First-principles data

According to DFT-r2SCAN, the Al4 Cu2 Ir2 Ru1 (100) surface (space group No. 119) (6.1 Å thick film) has a surface energy γ of 0.83 J/m2.
At the r2SCAN+D3(BJ)-ATM level, a bromine-for-chlorine substitution in Ag1 Cl6 Fr2 In1 (space group No. 225) (sublattice concentration 1/24) shows a calculated widest gap in the density of states around E_F of 1.467 eV and a calculated energy of the lowest unoccupied state relative to the highest occupied state of 1.467 eV.
According to HSEsol, Mn1 Rh1 Te1 (space group No. 216) has a net magnetization of 1.41 Bohr magnetons per atom.
At the MACE-MPA-0 (machine-learned potential) level, Ag1 I1 In2 Te3 (space group No. 8) shows an average volume per atom of 38.5 Å³ per atom.